Computed values

[HSE06 on r²SCAN geometries] a-InGaZnO4 model prepared by cooling at 3 K/ps, O atom (bonded to 4 In; 3.59 Å from the defect) at an O vacancy holding two H (charge +2; as one H on metal and a hydroxyl; the missing O was bonded to 1 In, 1 Ga and 2 Zn; nearest metals Ga at 1.9 Å, Zn at 2.1 Å, Zn at 2.5 Å, In at 2.6 Å and Ga at 3.5 Å) (remark: such values missed their lab check; a learned potential made the glass; includes a lasting rearrangement of the glass): quadrupole coupling C_Q of ¹⁷O = 1.82 MHz